Computed values

rhombohedral AgCl (No. 160), (112̄0) surface plane, 10.4 Å film; PBEsol; mean distance to the nearest neighbour: 2.465 Å; distance between the film's outermost nuclei: 9.095 Å; shortest distance between two atoms: 2.430 Å
monoclinic Zr₂TiS₆ (No. 12), 2D sheet, 2 layers; HSE06+D3; mean distance to the nearest neighbour: 2.477 Å; height between the outermost atoms: 8.983 Å; mean spacing of the layers: 6.025 Å